Computed values

compound; method; TS C···Si distance (bond cleavage) [Å]; magnitude of the imaginary vibrational wavenumber at the saddle point, slab kept rigid [cm⁻¹]; Bader charge on the adsorbate in the transition state (net) [e]; ΔZPE‡ (forward) [eV]
step cyclo[C(CH3)(SiH2)CHCHCHCH]* → (C5H4CH3)* + SiH2* on Si-terminated HfSi(210) (axes b < c < a); rev-vdW-DF2; 2.94; 32; -0.81; -0.01